HSE06 ΔSCF on r²SCAN+rVV10 geometries predicts that a surface O atom (bonded to 2 Al, and to Hf of the adsorbate; accepting an H bond from O; level with the adsorbate-free surface's top heavy atom) beside the adsorbed product of the step O-H* + HfBr4 → O-HfBr3* + HBr on hydroxylated α-Al2O3(0001), with 15.3 bridging OH per nm² (coverage 0.73 per nm²) (remark: its lab check passed, but had no case like this; the product may have lower forms) has an O 1s core-electron binding energy (CEBE) from the adsorbate-free substrate's vacuum level on a scale anchored to one measured line of 534.09 eV and a ΔE$_B$(O 1s) relative to the substrate line of -0.07 eV.
HSE06 ΔSCF on r²SCAN+rVV10 geometries gives an O atom (in C8H21HfN2O; bonded to H and Hf, and to Hf of the surface; donating an H bond to O) of the adsorbed product of the step O-Hf(NEt2)3* + H2O → O-Hf(NEt2)2(OH)* + HNEt2 (earlier: Hf(NEt2)4 binds at O-H and loses NEt2 as HNEt2) on hydroxylated ($\bar{1}$11) face of monoclinic-phase HfO$_2$ bearing 2.3 terminal and 2.3 bridging OH groups per square nanometer (0.76 nm⁻² coverage) (remark: its lab check passed, but had no case like this; the product may have lower forms) an O 1s core-electron binding energy (CEBE) from the adsorbate-free substrate's vacuum level on a scale anchored to one measured line of 536.71 eV and a ΔE$_B$(O 1s) relative to the substrate line of 1.51 eV.
HSE06 ΔSCF on r²SCAN+rVV10 geometries predicts that an O atom (in O2S; bonded to S, and to Si of the surface; accepting an H bond from O) of reacted SO2 (inserted into a surface Si-O bond) on a-SiO$_2$ with OH coverage of 4.1 nm⁻² (0.69 nm⁻² coverage) (remark: its lab check passed, but had no case like this; one small patch, and a learned potential made the glass; the surface is metastable, as it has a lower form; other products may be lower) has an O 1s core-electron binding energy (CEBE) from the adsorbate-free substrate's vacuum level on a scale anchored to one measured line of 539.03 eV and a ΔE$_B$(O 1s) relative to the substrate line of 0.86 eV.
r²SCAN ΔSCF on r²SCAN+rVV10 geometries predicts that an O atom (bonded to Ru) of intact adsorbed RuO4 on Ir(111) surface with a 1/4 ML (2×2) oxygen overlayer in fcc hollow sites (0.98 nm⁻² coverage) (remark: its lab check passed, but had no case like this; a bond of the surface opens) has an O 1s binding energy (referenced to the Fermi level, calibrated to one measured line) of 529.21 eV.
RPBE ΔSCF on r²SCAN+rVV10 geometries gives an O atom (in O4Ru; bonded to Ru) of reacted RuO4 (split into O3Ru (on Mo) and O (on Mo)) on 0.5 ML O(3-fold hollow)/Mo(110)-(2×1) (0.89 nm⁻² coverage) (remark: its lab check passed, but had no case like this; other products may be lower) an O 1s binding energy (referenced to the Fermi level, calibrated to one measured line) of 529.51 eV.
r²SCAN ΔSCF on r²SCAN+rVV10 geometries gives an O atom (in C3H5O2; bonded to C, and to Zr of the surface) of reacted EtCOOH (split into C3H5O2 (on Zr) and H (on O)) on hydroxyl-covered monoclinic ZrO$_2$($\bar{1}$11) with a bridging OH density of 4.5 × 10¹⁴ cm⁻² (0.75 nm⁻² coverage) (remark: its lab check passed, but had no case like this; other products may be lower) an O 1s core-electron binding energy (CEBE) from the adsorbate-free substrate's vacuum level on a scale anchored to one measured line of 536.15 eV, a ΔE$_B$(O 1s) relative to the substrate line of 1.49 eV, an initial-state contribution to the substrate-referenced oxygen 1s binding-energy shift of 0.42 eV and a final-state relaxation term in BE(O 1s) − BE(substrate O 1s) of 1.07 eV.
r²SCAN ΔSCF on r²SCAN+rVV10 geometries gives an O atom (in O3Ru; bonded to Ru, and to Al and Ru of the surface) of reacted RuO4 (split into O2Ru (on Al and Ru) and 2 × O (on Al and Ru)) on bare RuAl (110) substrate (1.00 nm⁻² coverage) (remark: its lab check passed, but had no case like this; other products may be lower) an O 1s binding energy (referenced to the Fermi level, calibrated to one measured line) of 529.94 eV.